Calculated properties

Crystal & Space group & Case & Method & Remark & Lowest principal elastic dipole moment at charge +1 and EF = Ev (positive sign: defect expands the lattice) [eV] & Intermediate principal value of the elastic dipole tensor (positive = expansive) for charge state +1, Fermi level at the VBM [eV] & Largest principal elastic dipole component, q = +1, Fermi level referenced to and set at the VBM (positive sign for lattice dilation) [eV] \\
\hline
4H-SiC & P63mc & interstitial Cu, in the lowest form on its migration path & DFT (r2SCAN) & a rival form or path lies close; not checked against measurements & 11.6 & 16.0 & 16.0 \\
wurtzite ZnO & P63mc & Bi on Zn's site, in its lowest form at each charge & HSEsol & not checked against measurements & 13.2 & 14.6 & 14.6 \\